* cubic Heusler GaMnNi2 (331): r2SCAN work function 4.4 eV
* SnNiFe [Cmcm, orthorhombic]: r2SCAN density 8.92 g/cm³, energy above competing phases 142 meV/atom, cohesive energy 4.17 eV/atom, states at Fermi level 0.44 per eV per atom
* Pb3LiSiS4Br3 (10-10) [P6_3, hexagonal], alternative termination: r2SCAN surface energy 0.2 J/m2
* CrYF6 [R-3, rhombohedral]: r2SCAN volume 15 Å³/atom
* Sn15PbBe8Mg8P32 [P-4, tetragonal]: r²SCANh volume 22 Å³/atom
* ThCuAu8 [Cmcm]: r2SCAN density 16.82 g/cm³, energy above competing phases 45 meV/atom, cohesive energy 4.00 eV/atom, states at Fermi level 0.24 per eV per atom
* VPbO3 [P4mm, tetragonal]: HSE06 computed least direct gap 3.14 eV
* V9Mn8Fe2 [R-3m]: r2SCAN mean energy of a set of vacancies 2.52 eV